DFT results

HSE run on ZnLuKTe3 (space group Cmcm, #63) finished: computed direct gap Eg^dir = 2.07 eV
r2SCAN+U with independent particles and HSE06's gap run on V3K3O8 (space group P-3m1, #164), gap: HSE06, wavelength: 589, thickness: 500 finished: optical absorption coefficient α at 589 nm = 0.00 per μm, theoretical maximum solar cell efficiency for a film 500 nm thick = 3.4 %, ε∞ (IPA) = 3.84, V-number = 15.9